L12 Fe₃Ga
functional: rSCAN
magnetic moment per atom: 1.80 μB/atom